Au1 Br1 Cs1 I2 in I4/mmm
functional: r2SCAN+rVV10
formation energy: -0.89 eV/atom